supported Au_5 cluster on 1L SnS2 (1T polytype), lowest-lying isomer found, unreacted with the support by rev-vdW-DF2 (remark: the same calculation in r2SCAN+rVV10 missed its lab check; rests on an intact structure that is metastable against reacting with the surface) → per-atom dissociation energy of the supported cluster into isolated adatoms 0.75 eV, energy to remove one atom from the cluster as an isolated adatom 1.33 eV